DFT results

compound & symmetry & case & theory & remark & result \\
\hline
SrIr2Si2 & P4/nmm & (100) surface, 6.2 Å film & SCAN+rVV10 & - & calculated bandgap energy 0.00 eV \\
AlLa$_{6}$Sb$_{2}$ (10$\bar{1}$0) & P$\bar{6}$2m & d$_{slab}$ = 7.3 Å & optB88-vdW & - & work function Φ 2.89 eV \\
HfPd$_{6}$Sc & P4/mmm & Au-on-Pd substitution (next to 4 Hf and 8 Pd), 1/24 substitution & HSE06 & doubtful & energy of substitution 0.48 eV \\
Hf2ZrRhAu2Al3 & Amm2 & Ta substituting for Zr, 1 in 4 & PBEsol & - & energy of substitution 1.37 eV \\